DD-PBE0 on HSE06 geometries run on wurtzite aluminium nitride (P6_3mc), substitutional silicon on the aluminum site paired with substitutional titanium on the aluminum site, charge -1, spin 3/2, about C1 symmetry, nucleus: Al with 4 N at 1.84 to 1.95 Å, 2.9 Å from the atom with the most spin finished: aluminum-27 nuclear quadrupole coupling eQV_zz/h = -6.43 MHz, site spin magnetisation (Voronoi-cell integration) = 0.116 electrons